Computed values

Formula  Space group  Case  Method  Remark  Result  lab value
InMo3S3  P63/m  neutral indium self-interstitial (In_i), 28-atom supercell, referenced to the pure elements  LDA  doubtful: it includes the strain energy of another functional's geometry  E_f 0.29 eV  -
ScAl2Si  I-4m2  neutral Al-on-Si antisite, 36-atom cell, from the pure elements  PET-MAD-S 1.6 (machine-learned potential)  -  E_f 0.04 eV  -
Ga2Ru2La2C  C2/m  -  MACE-MPA-0 (machine-learned potential)  -  formation energy per atom -0.55 eV/atom  -
(1 1 0)-oriented Nb2TaTiN4 surface  P4mm  8.6 Å thick  PBEsol  -  work function 3.11 eV  -
Zr8C3N4O  R-3m  germanium-for-carbon substitution (GeC), 1 of 6 replaced  r2SCAN+D3(BJ)-ATM  -  DOS within ~0.4 eV of EF 0.276 states/eV per atom  -
stillwellite-type strontium borophosphate  P3221  -  PBEsol  -  formation energy per atom -2.79 eV/atom  -
(0001)-oriented Ni2Co surface  P-3m1  6.0 Å thick  rVV10  -  DOS within ~0.2 eV of EF 1.359 states/eV per atom; spin polarization near the Fermi level -78.00 %; max. atomic spin moment ms 1.748 Bohr magnetons  -
BiZr6Sb  Pm-3  silver-for-bismuth substitution (AgBi), 1 of 4 replaced  r2SCAN-L  -  DOS within ~0.4 eV of EF 1.270 states/eV per atom  -
(0001)-oriented W3Nb4 surface  R-3m  19.4 Å thick  TASK  doubtful  DOS within ~0.2 eV of EF 0.643 states/eV per atom  -
4H-silicon carbide  P63mc  -  HSE06  -  theoretical widest gap in the density of states around EF 3.148 eV; theoretical highest occupied to lowest unoccupied eigenvalue gap 3.148 eV  band gap = 3.2 eV (4H, indirect)
Co3W2  Fdd2  -  PBEsol  -  formation energy per atom 0.04 eV/atom  -
(11-20)-oriented IrCsS2 surface  P63/mmc  3.8 Å thick  PET-MAD-S 1.6 (machine-learned potential)  -  γ_surf 0.45 J/m2  -
In3Ni2  P-3m1  yttrium-for-indium substitution (YIn) (6-fold site), doped with 5.56% yttrium  r²SCAN  -  unit-cell edge length a 4.421 Å; length of lattice vector c 5.280 Å; mean distance between the dopant and its 6 nearest neighbours 2.723 Å; atomic volume change ΔΩ/Ω0 1.595 %  -
Ba5SnGe2  Fmmm  Rb substituting for Ba (14-fold site), 1 in 20  BEEF-vdW  -  DOS within ~0.4 eV of EF 0.668 states/eV per atom  -
V3Ti3C5N  P4/mmm  neutral vanadium vacancy defect (Va_V) (next to 6 C), 48-atom supercell, referenced to the pure elements  PBEsol  doubtful: the cell's symmetry or starting geometry may have kept it from a lower structure  E_f 6.44 eV  -
Sn4InCu2Au  P-3m1  -  r²SCAN  -  unit-cell edge length a 4.353 Å; length of lattice vector c 10.74 Å  -
ordered W0.4Mo0.6S1.2Se0.8  Cm  two-dimensional structure, thickness 1 layer  HSE06+D3(BJ)  -  theoretical minimum direct band gap 2.059 eV; harmonic average of the effective mass of holes over crystal directions 0.459 m₀  -
Pb3SnSe3Te  Amm2  neutral Se vacancy (next to 4 Pb and 2 Sn), 32-atom cell, from the pure elements  MS2  doubtful: it includes the strain energy of another functional's geometry  E_f 2.41 eV  -
Nb11W  Immm  neutral Nb vacancy (site 4 of 5), 36-atom cell  PBEsol  -  DOS within ~0.4 eV of EF 1.242 states/eV per atom  -
AuIn8Bi2  C2/m  -  PBEsol  -  unit-cell edge length a 17.76 Å; lattice parameter b 4.844 Å; length of lattice vector c 7.202 Å; crystal density 8.466 g/cm^3; mean nearest-neighbor separation 2.940 Å; β (conventional cell) 103.9 deg  -
ordered Ba0.25Sr0.75S  P4/mmm  neutral strontium vacancy defect (VSr) (site 1 of 2), calculated in a cell of 32 atoms  PBEsol  doubtful: the moment doesn't fit the electron count, so bands are partly filled on this k-mesh  net magnetic moment of the simulation cell (spin only) 1.501 Bohr magnetons; max. atomic spin moment ms 0.203 Bohr magnetons  -
AlMnTe4  P2/m  two-dimensional structure, thickness 1 layer  rev-vdW-DF2  -  spin polarization near the Fermi level -3.89 %; max. atomic spin moment ms 2.840 Bohr magnetons  -
(0 1 0)-oriented Pb3S2Se surface  Immm  12.0 Å thick  r²SCAN  -  valence band maximum below the vacuum level 4.64 eV  -
BaZnOS (barium zinc oxysulfide)  P3m1  chlorine-for-oxygen substitution (ClO), 1 of 9 replaced  SevenNet-l3i5 (machine-learned potential)  -  substitution energy E_sub 1.33 eV  -